When YScRh2Te2 [No. 115] is calculated with AM05, the ΔE_mix vs. F-43m ScRhTe and F-43m YRhTe is 9.54 meV atom⁻¹.

When YSc3Rh4Te4 [No. 215] is calculated with HSEsol (remark: doubtful: it includes the strain energy of another functional's geometry), the ΔE_mix vs. F-43m ScRhTe and F-43m YRhTe is 9.68 meV atom⁻¹.